tetragonal Mg$_3$TaPd$_4$ (110) surface (space group No. 123), 6.2 Å thick by HSE12s (remark: doubtful: it includes the strain energy of another functional's geometry) => E$_{surf}$ 1.4 J/m²
monoclinic ordered CdS$_{0.25}$Se$_{0.75}$ (space group No. 12), $\mathrm{H_{i}}^{0}$, cell size N$_{atoms}$ = 32 by DFT-LDA => density of states within about 0.4 eV of the Fermi energy 0.091 states/eV per atom